Calculated properties

Within PET-MAD-S 1.6 (machine-learned potential), monoclinic CuAlW₂O₈ in C2/c is found to have a bulk modulus of 163 GPa.

Within LDA, hexagonal RbBrCl₂ in P6₃/mmc (remark: without LO-TO splitting) is found to have a highest zone-center phonon of 311 cm-1.

hexagonal CaYPt₄Zn₂ in P6̄m2 was studied in PBEsol, where its formation energy equals -0.78 eV/atom.

Within PBEsol, ZrNbSi2As2 in P4mm is found to have a bulk modulus of 148 GPa.